Simulation summary

compound  symmetry  case  theory  remark  substitution energy E_sub [eV]
rhombohedral Mg1 Pb1 S1 Se1  R3m  antimony substituting for sulfur (Sb_S), 1-in-7 replacement  rSCAN  doubtful: it includes the strain energy of another functional's geometry  2.70
NbSi2  P3112  Ta substituting for Nb, 1 in 9  r²SCAN  doubtful: it includes the strain energy of another functional's geometry  0.22
rock-salt NaCl  Fm-3m  Br substituting for Cl, 1 in 16  LAK  doubtful: it includes the strain energy of another functional's geometry  0.50
trigonal S2 Se3 Te1 Zn6  P3m1  phosphorus substituting for selenium (P_Se) (site 1 of 3), 1-in-9 replacement  LDA  doubtful: it includes the strain energy of another functional's geometry  1.55
Cd3Hg3STe5  Cm  Bi substituting for Hg (site 1 of 3), 1 in 9  RPBE  doubtful: it includes the strain energy of another functional's geometry  0.89
VTaC2  I41/amd  Mo substituting for Ta, 1 in 8  PET-OMat-S (machine-learned potential)  -  1.25
hexagonal Cd1 Na1 P1  P6_3mc  indium substituting for cadmium (In_Cd), 1-in-8 replacement  PW91  doubtful: it includes the strain energy of another functional's geometry  0.34
Li3Al2  R-3m  Fe substituting for Al, under +1% of biaxial strain in the (0001) plane ({111} on the underlying cubic axes), 1 in 14  SevenNet-0 (machine-learned potential)  -  1.09
trigonal Hf1 Se4 Sn1  P-3m1  chlorine substituting for selenium (Cl_Se) (next to 3 Hf), 1-in-16 replacement  r2SCAN+D3(BJ)  -  -0.34
KNbO3  P4mm  Rb substituting for K, 1 in 8  GGA-PBEsol  -  0.36
MgRuSn4  I4/mcm  Cd substituting for Mg, 1 in 4  r²SCAN  doubtful: it includes the strain energy of another functional's geometry  0.81
trigonal Mo1 S3 Te1 W1  P3m1  bismuth substituting for tellurium (Bi_Te), 1-in-4 replacement  PBE+D3(BJ)  -  1.19
trigonal Mo1 S1 Se3 Ti1  P3m1  antimony substituting for selenium (Sb_Se) (site 1 of 3), 1-in-12 replacement  PBE+D3(BJ)  -  1.44
monoclinic C3 Si2 Sn1  Cm  aluminum substituting for silicon (Al_Si) (site 1 of 4), 1-in-8 replacement  GGA-PBE  -  0.98
tetragonal Ba3 Si4  P4_2/mnm  lanthanum substituting for barium (La_Ba) (site 2 of 3), 1-in-12 replacement  MACE-MPA-0 (machine-learned potential)  -  -0.40
trigonal C5 Si3 V2  P3m1  gallium substituting for silicon (Ga_Si) (site 2 of 3), 1-in-12 replacement  r²SCAN  doubtful: it includes the strain energy of another functional's geometry  1.51
orthorhombic Al6 Re1  Cmcm  zinc substituting for aluminum (Zn_Al) (site 2 of 3), 1-in-24 replacement  PET-MAD-S 1.6 (machine-learned potential)  -  0.21
monoclinic N3 Na3 W1  Cc  cadmium substituting for sodium (Cd_Na) (site 4 of 6), 1-in-12 replacement  GGA-PBE  -  1.77
SiGeC2  P-4m2  N substituting for C (next to 4 Si), 1 in 16  LDA  doubtful: it includes the strain energy of another functional's geometry  -0.78
alpha-stannous oxide  -  indium substituting for tin (In_Sn), 1-in-16 replacement  r2SCAN+rVV10  -  0.09
tetragonal C1 Si3  P-4m2  phosphorus substituting for silicon (P_Si) (next to 2 C), 1-in-24 replacement  GGA-PBEsol  -  0.59
trigonal Mg1 S3 Te1 Zn3  P3m1  phosphorus substituting for tellurium (P_Te), 1-in-4 replacement  LDA  doubtful: it includes the strain energy of another functional's geometry  0.05
cubic SrTiO3  Pm-3m  Mg substituting for Sr, 1 in 7  GGA-PBE  doubtful: it includes the strain energy of another functional's geometry  3.40
tetragonal I1 Sc1 Se2 Sn1  I-4m2  indium substituting for tin (In_Sn), 1-in-5 replacement  GGA-PBE  doubtful  0.03
Be3CuO4  Amm2  N substituting for O (next to 4 Be), 1 in 16  GGA-PBE  -  5.44
zinc thiogallate  -  copper substituting for zinc (Cu_Zn) in a sheet, 1-in-4 replacement  LDA  doubtful: it includes the strain energy of another functional's geometry  1.18
hexagonal Li11 Mg1  P-6m2  cadmium substituting for lithium (Cd_Li) (site 4 of 6), 1-in-44 replacement  GGA-PBE  doubtful: it includes the strain energy of another functional's geometry  -0.70
rock-salt PbSe  Fm-3m  Cl substituting for Se, 1 in 16  r²SCAN  -  -0.14
orthorhombic Al1 As1 In1 P1  Pmm2  mercury substituting for aluminum (Hg_Al), 1-in-8 replacement  LDA  doubtful: it includes the strain energy of another functional's geometry  1.89
trigonal Al1 H1 Sn1 Sr1  P3m1  silicon substituting for tin (Si_Sn), 1-in-9 replacement  GGA-PBEsol  -  0.18
monoclinic Ga8 S1 Se7  Cm  germanium substituting for gallium (Ge_Ga) (site 2 of 8), 1-in-16 replacement  LDA  doubtful: it includes the strain energy of another functional's geometry  1.65
alpha-tungsten disilicide  -  tantalum substituting for tungsten (Ta_W), -3.6% biaxial strain in the (001) plane, 1/9 doping  PET-OMAD-S (machine-learned potential)  -  0.01